DFT results

CH2CHCH* dissociation to CHCHCH* + H* at the (111) surface of nickel
functional: optB88-vdW//rev-vdW-DF2
remark: not checked against measurements
reaction energy with each species adsorbed separately: -0.11 eV

CHCHO* dissociation to C2H2* + O* at the (211) surface of rhodium
functional: optB88-vdW//rev-vdW-DF2
remark: not checked against measurements
reaction energy with each species adsorbed separately: -0.42 eV

reaction step from MoCl4* and AlH3* to AlH3Cl* and MoCl3* on the Mo(110) facet
functional: rev-vdW-DF2
remark: this method puts whole depositions too far uphill; a bond is so stretched that an adsorbate may be little more than its pieces
reaction energy with each species adsorbed separately: 0.73 eV

methyl-functionalized amorphous SiO2 (model of SiOCH) with 2.8 Si-CH3/nm² and 1.4 OH/nm², reaction benzotriazole → C6H4N3* + H* (by N-H scission, opening one of the surface's Si-O bonds), simulation cell cross-section 1.45 nm²
functional: HSE06-D3(BJ)//r²SCAN+rVV10
remark: not checked against measurements; one patch of a glass that a learned potential made; the slab may have a lower form
energy of the adsorbed products relative to the separated reactants: 0.73 eV

CH2CNHCH* dissociation to CH2CNHC* + H* at the (0001) surface of cobalt
functional: rev-vdW-DF2
remark: not checked against measurements
reaction energy with each species adsorbed separately: -0.02 eV

reaction Ru(PhEt)* → Ru* + PhEt* on Ru(0001), PhEt: ethylbenzene
functional: RPBE//rev-vdW-DF2
remark: this method puts whole depositions too far uphill
reaction energy with each species adsorbed separately: 0.34 eV

otherwise clean Si(001)-2×1, with one Ge atom in the nearest like top site that isn't bonded to the site, reaction H* + H* → H2(g) (recombinative desorption) at neighbouring atoms of two dimers in one row (Si-H and Si-H), 2.36 nm² cell
functional: HSE06-D3(BJ)//r²SCAN+rVV10
remark: not checked against measurements; a bare dimer is flat rather than buckled in some state
ΔE_rxn (separated products): 1.84 eV
reaction energy to the adsorbed products, before desorption: 2.09 eV

reaction MoCpN* → Mo(Cp)* + N* on Mo/N-terminated β-Mo2N(001)
functional: RPBE//rev-vdW-DF2
remark: this method puts whole depositions too far uphill
reaction energy with each species adsorbed separately: -0.05 eV

2×1-reconstructed Si(100) with both atoms of each dimer terminated by one Cl apiece, reaction BCl3 → BCl2* + Cl* (opening one of the surface's Si-Si bonds), simulation cell cross-section 1.18 nm²
functional: optB88-vdW//r²SCAN+rVV10
remark: not checked against measurements
energy of the adsorbed products relative to the separated reactants: 1.50 eV

amorphous Al2O3 with 7.2×10¹⁴ OH/cm², reaction O-H* + MoO2Cl2 → O-MoO2Cl* + HCl at a full inhibitor layer of butylamine (bound by BuNH2 + OH* → C4H10N* + H2O; 3.6 per nm²), less one molecule per cell,, simulation cell cross-section 1.11 nm²
functional: r²SCAN+rVV10
remark: not checked against measurements; one patch of a glass that a learned potential made; the separated products may be too high; the slab has a lower form
reaction energy from the separated reactants to the separated products: -0.48 eV

surface step SiFN(CH3)2(ads) → SiN(CH3)2(ads) + F(ads) on CsCl-structured RuSi(110) with mixed Ru/Si termination
functional: RPBE//rev-vdW-DF2
remark: not checked against measurements
reaction energy with each species adsorbed separately: 0.38 eV

Al(N(CH3)2)3* + RuF5* → Al(N(CH3)2)3F* + RuF4* on the Al-terminated RuAl(100) surface
functional: rev-vdW-DF2
remark: this method puts whole depositions too far uphill
reaction energy with each species adsorbed separately: -2.07 eV

the reaction BH2N(C(CH3)(NCH3))(CH3)* → Me-amd* + BH2* on Ir(111), Me-amd: N,N'-dimethylacetamidinate
functional: rev-vdW-DF2
remark: not checked against measurements; a bond is so stretched that an adsorbate may be little more than its pieces
reaction energy with each species adsorbed separately: 0.20 eV

clean W(110) surface, reaction MoCp2H2 → C10H11Mo* + H* (by C-H scission; MoCp2H2 = bis(cyclopentadienyl)dihydridomolybdenum) at a full inhibitor layer of butanethiol (bound by BuSH → C4H9* + S* + ½ H2; 2.7 per nm²), simulation cell cross-section 1.48 nm²
functional: optB88-vdW//r²SCAN+rVV10
remark: not checked against measurements; the inhibitors move aside, over an unknown barrier
energy of the adsorbed products relative to the separated reactants: -2.02 eV

a-Si2N2O with mixed termination (1.7 NH2 + 3.4 OH + 3.4 NH per nm²), reaction O-H* + Hf(NMe2)4 → O-Hf(NMe2)3* + HNMe2 (with further changes of bonds; Hf(NMe2)4 = tetrakis(dimethylamido)hafnium), simulation cell cross-section 1.18 nm²
functional: ωB97M-V//r²SCAN+rVV10
remark: not checked against measurements; its edge-sharing tetrahedra may be unusually reactive; one patch of a glass that a learned potential made; the slab has a lower form
net reaction energy with reactants and products at infinite separation and the surface annealed: -2.09 eV

Mo–H bond cleavage (MoH* → Mo* + H*) on the Si termination of hexagonal MoSi2(10-11)
functional: r²SCAN+rVV10//rev-vdW-DF2
remark: this method puts whole depositions too far uphill
reaction energy with each species adsorbed separately: -0.08 eV

clean Pt(111) surface, reaction Mo(MeCp)(CO)2(NO) → C8H6MoNO3* + H* (by C-H scission; Mo(MeCp)(CO)2(NO) = dicarbonyl(methylcyclopentadienyl)(nitrosyl)molybdenum), simulation cell cross-section 1.07 nm²
functional: optB88-vdW//r²SCAN+rVV10
remark: not checked against measurements; its electronic state is in doubt
energy of the adsorbed products relative to the separated reactants: -2.36 eV

the reaction Ti(CH3CH(CH2)CH3)(N(CH3)2)2Cl* → Ti(N(CH3)2)2Cl* + CH3CH(CH2)CH3* on Al-terminated γ-TiAl(110)
functional: rev-vdW-DF2
remark: this method puts whole depositions too far uphill
reaction energy with each species adsorbed separately: -0.27 eV

the reaction COOH* → CO* + OH* on Al-terminated Al3Ta(110)
functional: rev-vdW-DF2
remark: not checked against measurements
reaction energy with each species adsorbed separately: -0.86 eV

bare TiN(100), reaction [CH3S]* + MoCl5 → Cl* + [CH3S]MoCl4 at a full inhibitor layer of methanethiol (bound by MeSH → CH3S* + ½ H2; 6.2 per nm²), 1.78 nm² cell
functional: r²SCAN+rVV10
remark: not checked against measurements; its electronic state is in doubt; other bonds change too
energy of the adsorbed products relative to the separated reactants: -1.44 eV

reaction Ti(N(CH3)2)3(Cp)* → Ti(CH3NCH2)(N(CH3)2)2(Cp)* + H* on Si-terminated C54-TiSi2(111)
functional: optB88-vdW//rev-vdW-DF2
remark: this method puts whole depositions too far uphill
reaction energy with each species adsorbed separately: 0.17 eV

the reaction Ir(EtCp)(cod)* → Ir(cyclo[C(CHCH3)CHCHCHCH])(cod)* + H* on Al/Ir-terminated IrAl(110), cod: 1,5-cyclooctadiene
functional: optB88-vdW//rev-vdW-DF2
remark: this method puts whole depositions too far uphill
reaction energy with each species adsorbed separately: -1.17 eV

clean Ge(100)-p(2×2) with buckled dimers, reaction SiCl4 → SiCl3* + Cl*, simulation cell cross-section 1.28 nm²
functional: rev-vdW-DF2//r²SCAN+rVV10
remark: not checked against measurements
energy of the adsorbed products relative to the separated reactants: -1.43 eV

the reaction SiCl2CH3* → CH3* + SiCl2* on Si-terminated PtSi(011) (axes b < a < c)
functional: RPBE//rev-vdW-DF2
remark: not checked against measurements
reaction energy with each species adsorbed separately: -0.07 eV